crystal, space group, case, theory, result
hexagonal Zn6Rh4Sr, "P-6m2, #187", -, PBEsol, volume 16.0 Å³ per atom
ZnSb2F8, C2/m, -, the Bethe-Salpeter equation (on r2SCAN's bands), total oscillator strength of the first bright exciton 3.50 per nm³; height of the lowest singlet exciton above the lowest triplet 876.3 meV; best-polarised oscillator strength of the first bright exciton 10.5 per nm³; binding energy of the lowest singlet exciton by the Bethe-Salpeter equation 1.233 eV; height of the first bright exciton above the lowest singlet 243 meV; separation of the lowest singlet from the first that isn't dark 243 meV
orthorhombic InS2H, "Pmn2_1, #31", -, r²SCAN, hydrostatic piezoelectric coefficient 24.8 pC/N; least principal strain coefficient in a field along the polar axis -8.3 pC/N; largest piezoelectric shear coefficient 51.2 pC/N; largest coupling of a shear thickness vibration 26.6 %
Hf3BN, R-3m, -, PET-OMAD, rise of pressure for each kelvin at fixed volume and 300 K by a learned potential 3.08 MPa/K
B2 AlRu, -, -, PBEsol, phonon-limited resistivity at 300 K along the best direction 6.59 μΩ cm; ratio of the highest to the lowest resistivity by direction 1.00; resistivity at 300 K of a square wire 8 nm wide 11.5 μΩ cm
γ-Ag3SI, -, -, a switching path (energies and Berry phases in r2SCAN+rVV10), ideal switching field 14.4 MV/cm
KC2N3, P21/m, -, HSE06+D3, computed band gap 3.91 eV
rhombohedral Cd2LaSbO6, "R3, #146", -, HSE06, net magnetic moment 0.00 μB per atom
AcS3, P63/m, no spin, r²SCAN, density 3.37 g/cm³; cohesive energy 4.27 eV/atom; states at Fermi level 0.094 per eV per atom
Na5BiMo4O16, I41/a, temperature: 300, r²SCAN, lattice thermal conductivity in its best direction at 300 K by the Boltzmann equation in r2SCAN 1.14 W/(m K); mean lattice thermal conductivity with one isotope of each element at 300 K by the Boltzmann equation in r2SCAN 1.09 W/(m K); share of the heat-carrying phonons' scattering that is by four-phonon collisions at 300 K by the Boltzmann equation in r2SCAN 10 %; free path beyond which half of the heat is carried at 300 K by the Boltzmann equation in r2SCAN 15.0 nm
LuAlTe, P4/nmm, -, PBEsol, formation energy -0.67 eV per atom
FeCuBe2, P4/mmm, -, r²SCAN, largest atomic moment 2.35 μB; magnetisation 0.00 T; size of the spin polarisation at Fermi level 0.0 %; lead of parallel spins over the best other order -13.7 meV per magnetic atom